DFT results

antimony trisulfide (Sb₂S₃), two-dimensional (2D) nanosheet, at an in-plane biaxial strain of -0.5% by PBE+D3 → E_vac − E_CBM 4.75 eV